Calculated properties

At the r2SCAN+rVV10 level, the reaction SiCl3* → SiCl2* + Cl* (further dissociation; following Si2Cl6 → SiCl3* + SiCl3*; the grafted Si is bonded to one O of the surface; SiCl3 = trichlorosilyl) on bare (-111) surface of monoclinic HfO2 (surface cell area 1.31 nm²) (remark: not checked against measurements) shows an energy change of the reaction of -0.06 eV and a ΔEr to the product at the lowest-energy site found of -0.34 eV.

At the r2SCAN+rVV10 level, the reaction BCl3 → BCl2* + Cl* (dissociative adsorption) on clean alpha-Al2O3 (0001) (surface cell area 1.37 nm²) (remark: not checked against measurements; the product has a lower form) shows an energy of reaction, from isolated reactants to product of -2.16 eV.

According to rev-vdW-DF2, the reaction Ir(EtCp)* + H* → Ir* + EtCpH* on Ir(100) (EtCpH: 1-ethylcyclopentadiene) (remark: this method puts whole depositions too far uphill) has a ΔEr (each adsorbed species calculated separately) of 0.69 eV.

At the rev-vdW-DF2 level, CH3CH2I* → C2H5* + I* on EtCp-precovered Rh(111) (1.9 EtCp/nm²) (1.57 nm² surface supercell) (remark: not checked against measurements) shows a ΔEr (each adsorbed species calculated separately) of -1.22 eV.

According to PBE0-D3(BJ) on r2SCAN+rVV10 geometries, the reaction Si-O + H2 → Si-H + H-O of one molecule with one Si-O bond in amorphous-phase La2Si2O7 (one bond selected for low product energy, r = 1.64 Å, CN(attacked Si) = 4 O, CN(leaving O) = 1 Si + 2 La, angles to the bond at the leaving atom 96° and 108°) (remark: the same calculation in r2SCAN+rVV10 missed its lab check on reaction energies; a learned potential made the glass; other bonds change too; the search is unsure in glasses with a metal) has an energy of reaction from the separated gas molecule and glass, negative when energetically favored of 0.38 eV.

According to rev-vdW-DF2, Al(N(CH3)2)2(ad) + RuCl2(CO)3(ad) → Al(N(CH3)2)2Cl(ad) + RuCl(CO)3(ad) on RuAl(110) (Al/Ru-terminated) (remark: this method puts whole depositions too far uphill) has a ΔEr (each adsorbed species calculated separately) of -1.17 eV.

At the RPBE//rev-vdW-DF2 level, Ni(CH2CHCH2)(CH2CHCH)* → Ni(CH2CHCH2)* + CH2CHCH* on Al-terminated Ni2Al3(10-11) (remark: this method puts whole depositions too far uphill) shows a ΔEr (each adsorbed species calculated separately) of -0.16 eV.

According to RPBE//rev-vdW-DF2, AlH(CH3)Cl* → AlHCl* + CH3* on Al-terminated NiAl(100) (remark: this method puts whole depositions too far uphill) has a ΔEr (each adsorbed species calculated separately) of -0.29 eV.